Calculated properties

| formula | space group | system | method | remark | result |
|---|---|---|---|---|---|
| Y2RhNiAl | Imm2 | (100) surface plane, 6.2 Å thick film | PET-OMat-S (machine-learned potential) | - | surface formation energy 1.32 J/m² |
| CdSn4Te5 | I4/mmm | - | BEEF-vdW | - | electronic density of states near the Fermi level (within about 0.2 eV) 0.118 states/eV per atom |
| InAl2P2Sb | P3m1 | (11-20) surface, 4.1 Å film | HSE06 | - | ionisation energy 5.96 eV |
| LaPb | I41/amd | (001) surface plane, 16.6 Å thick film | r²SCAN | - | calculated band gap 0.00 eV |
| CsPbInBr6 | P312 | - | SevenNet-l3i5 (machine-learned potential) | - | volume per atom 44.8 Å^3/atom |
| Ni3In2 | P63/mmc | (10-10) surface, 9.0 Å film | HSE06 | - | electronic density of states near the Fermi level (within about 0.2 eV) 0.394 states/eV per atom |
| Mg2Al2Se5 | P-3m1 | tin at the aluminum position (SnAl), substitution level 1/8 | r²SCAN+D3(BJ) | doubtful: the moment doesn't fit the electron count, so bands are partly filled on this k-mesh | calculated E_gap (HOMO-LUMO) 0.000 eV |
| ordered InP0.6As0.4 | R-3m | (11-20) surface plane, 5.8 Å thick film | PBEsol | - | WF 4.45 eV |
| BaGa2Te4 | Cccm | - | MACE-MPA-0 (machine-learned potential) | - | formation energy -0.83 eV/atom |
| Pb5Sn2Se7 | Immm | neutral Se vacancy (site 4 of 4), 28-atom cell, from the pure elements | HSE06 | doubtful: it includes the strain energy of another functional's geometry | formation enthalpy 2.44 eV |
| beta-RbCrCl3 | - | (100) surface plane, 12.0 Å thick film | AM05 | not the ground state | ionisation energy 3.27 eV |
| Mg2Pt9Ag | P4/mmm | copper at the magnesium position (CuMg), substitution level 1/4 | r²SCAN+SOC | - | substitutional energy 1.99 eV |
| ScW2Fe9 | R-3m | neutral tungsten vacancy (VW), simulation box of 36 atoms | v2-sregTM | - | electronic density of states near the Fermi level (within about 0.4 eV) 0.971 states/eV per atom; spin polarization near the Fermi level 1.56 %; total magnetic moment per cell 42.2 μB; max. atomic spin moment ms 2.108 μB |
| La2IrPt3Ga4 | C222 | zinc at the gallium position (ZnGa) (site 2 of 3), substitution level 1/12 | r²SCAN+SOC | - | substitutional energy 0.48 eV |
| Fr2NaInF6 | Fm-3m | - | PBEsol | - | Hill-averaged shear modulus GH 17.91 GPa; VRH Young's modulus 46.16 GPa; C11 54.47 GPa; C12 27.31 GPa; C44 21.56 GPa |
| Y2Pt2Sn | P4/mbm | (100) surface plane, 3.8 Å thick film | HSE06 | doubtful: it includes the strain energy of another functional's geometry | surface formation energy 1.41 J/m² |